{"compound": "a-MoO3 with 4.1 OH/nm² (Mo native oxide model)", "system": "reaction [C2H3O2]* + MoO2Cl2 → Cl* + [C2H3O2]MoO2Cl* at a full inhibitor layer of acetic acid (bound by AcOH + OH* → C2H3O2* + H2O; 4.1 per nm²), less one molecule per cell,, 1.46 nm² periodic slab model", "method": "HSE06-D3(BJ)//r²SCAN+rVV10", "remark": "not checked against measurements; a structure isn't fully relaxed; one patch of a glass that a learned potential made; the reference layer relaxed to a lower form", "ΔE_rxn (separated reactants → adsorbed products) [eV]": -1.00}
{"compound": "4H-SiC(0001) with 1 ML of OH (one atop each surface Si)", "system": "reaction O-H* + HfCp(NMe2)3 → O-Hf(NMe2)3* + CpH (HfCp(NMe2)3 = (cyclopentadienyl)tris(dimethylamido)hafnium), 0.98 nm² periodic slab model", "method": "rev-vdW-DF2//r²SCAN+rVV10", "remark": "not checked against measurements; on the hexagonally stacked one of this polytype's two terraces; other bonds change too; the gaseous product is hardly bound there", "ΔE_rxn (separated reactants → adsorbed products) [eV]": -0.37}
{"compound": "TiN(111) with a full monolayer of O at the next-layer N lattice sites and 1/3 ML H bonded to O", "system": "reaction O-H* + Ru(cymene)(chd) → O-Ru(chd)(cymene·H)* (Ru(cymene)(chd) = (1,3-cyclohexadiene)(p-cymene)ruthenium), 0.93 nm² periodic slab model", "method": "RPBE//r²SCAN+rVV10", "remark": "not checked against measurements", "ΔE_rxn (separated reactants → adsorbed products) [eV]": 2.18}
{"compound": "adsorbate-free amorphous HfO2", "system": "reaction [C6H6N]* + Ru(tmm)(CO)3 → [C6H6N]Ru(tmm)(CO)2* + CO (Ru(tmm)(CO)3 = tricarbonyl(trimethylenemethane)ruthenium) at a full inhibitor layer of aniline (bound by aniline → C6H6N* + H*; 1.7 per nm²), 1.19 nm² periodic slab model", "method": "HSE06-D3(BJ)//r²SCAN+rVV10", "remark": "not checked against measurements; one patch of a glass that a learned potential made", "ΔE_rxn (separated reactants → adsorbed products) [eV]": 0.89, "reaction energy from the separated reactants to the separated products [eV]": 0.80}
{"compound": "bare Cu(111)", "system": "reaction Rh(acac)3 → Rh(acac)2* + acac* (Rh(acac)3 = tris(acetylacetonato)rhodium), 1.48 nm² cell", "method": "r²SCAN+rVV10", "remark": "not checked against measurements", "energy change from isolated reactants to adsorbed products, surface annealed [eV]": -2.52}
{"compound": "bare Mo(110) slab", "system": "reaction [C8H17O3P]H* + MoCl5 → [C8H17O3P]MoCl4* + HCl at a full inhibitor layer of octylphosphonic acid (bound by OctPO3H2 → PC8H18O3* + ½ H2; 5.9 per nm²), less one molecule per cell,, 1.54 nm² periodic slab model", "method": "optB88-vdW//r²SCAN+rVV10", "remark": "not checked against measurements; the reference layer relaxed to a lower form", "reaction energy from the separated reactants to the separated products [eV]": 0.48}
{"compound": "a-Si3N4 with 4.3 F/nm² and 4.3 NH/nm²", "system": "reaction N-H* + RuCp2 → N-Ru(C5H5)* + CpH (RuCp2 = bis(cyclopentadienyl)ruthenium), 1.16 nm² periodic slab model", "method": "rev-vdW-DF2//r²SCAN+rVV10", "remark": "not checked against measurements; its edge-sharing tetrahedra may be unusually reactive; one patch of a glass that a learned potential made; the slab has a lower form", "ΔE_rxn (separated reactants → adsorbed products) [eV]": 0.74, "reaction energy from the separated reactants to the separated products [eV]": 2.48, "by-product desorption energy [eV]": 1.74}
{"compound": "methylated amorphous SiO2 with 2.8 × 10¹⁴ Si-CH3/cm² and 1.4 × 10¹⁴ OH/cm² (SiOCH model)", "system": "reaction O-H* + Ir(MeCp)(chd) → O-Ir(MeCp)(chd·H)* (Ir(MeCp)(chd) = (1,3-cyclohexadiene)(methylcyclopentadienyl)iridium), 1.45 nm² periodic slab model", "method": "optB88-vdW//r²SCAN+rVV10", "remark": "not checked against measurements; one patch of a glass that a learned potential made; the slab may have a lower form", "ΔE_rxn (separated reactants → adsorbed products) [eV]": -0.84}
{"compound": "Si0.5Ge0.5(100)-(2×1):Cl (1 Cl per dimer atom)", "system": "reaction Cl* + SiH3Cl → H* + SiH2Cl2, 1.22 nm² periodic slab model", "method": "ωB97M-V//r²SCAN+rVV10 with a CCSD(T) cluster correction", "remark": "not checked against measurements; one random arrangement of the alloy", "ΔE_rxn (separated reactants → adsorbed products) [eV]": -0.28, "reaction energy from the separated reactants to the separated products [eV]": -0.12, "by-product desorption energy [eV]": 0.16}
{"compound": "H/Ge(100)-(2×1) at one H per dimer atom", "system": "reaction Ge-H* + PH2(tBu) → Ge-tBu* + PH3 (PH2(tBu) = (tert-butyl)phosphine), 1.28 nm² periodic slab model", "method": "ωB97M-V//r²SCAN+rVV10", "remark": "not checked against measurements", "reaction energy from the separated reactants to the separated products [eV]": -0.40}
{"compound": "amorphous Al2O3 with 7.2 F per nm²", "system": "reaction HfCl4 → HfCl3* + Cl* at a full inhibitor layer of (dimethylamino)trimethylsilane (bound by SiMe3(NMe2) → SiMe3(NMe2)*; 0.9 per nm²), 1.11 nm² cell", "method": "ωB97M-V//r²SCAN+rVV10", "remark": "not checked against measurements; one patch of a glass that a learned potential made; the slab has a lower form", "ΔE_rxn (separated reactants → adsorbed products) [eV]": -1.55}
{"compound": "unpassivated (111)-oriented CoSi2 with a terminal Si-Co-Si trilayer", "system": "reaction Ru(tmm)(CO)3 → Ru(tmm)(CO)2* + CO* (Ru(tmm)(CO)3 = tricarbonyl(trimethylenemethane)ruthenium) at a full inhibitor layer of (dimethylamino)trimethylsilane (bound by SiMe3(NMe2) → SiC5H14N* + H*; 2.7 per nm²), 1.10 nm² periodic slab model", "method": "r²SCAN+rVV10", "remark": "not checked against measurements; a spectator ligand has slipped on or left its metal", "ΔE_rxn (separated reactants → adsorbed products) [eV]": 1.30}